First-principles data

## CoNi2Cu2 (space group I4/mmm)
r2SCAN meta-GGA results
net magnetic moment μ: 0.62 μB per atom

## CaRuO2Te (space group No. 123)
WC results
remark: doubtful
net magnetic moment μ: 0.00 μB per atom

## barium nickel phosphide BaNiP (space group No. 198)
DFT (PBE) results
net magnetic moment μ: 0.00 μB per atom

## FePdAgIn (space group F-43m)
DFT (PBEsol) results
net magnetic moment μ: 0.78 μB per atom

## strontium titanium ruthenium oxide Sr2TiRuO6 (space group No. 123), at 3 GPa
TPSS results
net magnetic moment μ: 0.12 μB per atom

## Sr2SnMnO6 (space group P-3m1)
PBE0 results
remark: not the ground state
net magnetic moment μ: 0.30 μB per atom

## chromium fluoride CrF2 (space group No. 14), +2.25% uniaxial strain along [100]
DFT (PBE) results
net magnetic moment μ: 1.33 μB per atom

## manganese gallium aluminum selenide MnGaAlSe4, two-dimensional structure
DFT (PBEsol) results
net magnetic moment μ: 0.64 μB per atom

## cobalt palladium indium antimonide Co3Pd3In2Sb2 (space group No. 25)
revPBE results
net magnetic moment μ: 0.26 μB per atom

## calcium lanthanum manganese oxide Ca2LaMn3O7 (space group No. 47)
PBE+U results
net magnetic moment μ: 0.00 μB per atom

## copper iron tin sulfide Cu2FeSnS4 (space group No. 121), +3% uniaxial strain along [110]
RPBE results
net magnetic moment μ: 0.49 μB per atom

## cadmium manganese sulfide Cd3MnS4 (space group No. 25)
HSE06 hybrid DFT results
net magnetic moment μ: 0.00 μB per atom